Calculated properties

## near-interface C dangling bond with three Si neighbours in SiO2 on the polar 4H-SiC surfaces, 0.8 Å into the 4H-SiC from interface 2, the C face, (000-1), of 4H-SiC against SiO2, total charge 0, reaction: C• + H2S → C-SH + H
r2SCAN results
remark: one path at one site in one model; the bonds that change differ from those named; the end is hardly a minimum; not checked against measurements
relative energy of the final state (zero: separated neutral dangling bond and H2S gas molecule): 2.59 eV